orthorhombic Cu$_{10}$HfCa (Pmmm) / r²SCAN / interband contribution to ε$_2$ at 0.5 eV: 114 / interband contribution to ε$_2$ at 0.75 eV: 67 / interband contribution to ε$_2$ at 1 eV: 38 / interband contribution to ε$_2$ at 1.25 eV: 20 / interband contribution to ε$_2$ at 1.5 eV: 14 / interband contribution to ε$_2$ at 2 eV: 11